PBEsol predicts that the (100) surface of Ga3Al2AsSb4 (Imm2) (8.6 Å film) has an E_vac − E_CBM of 4.21 eV.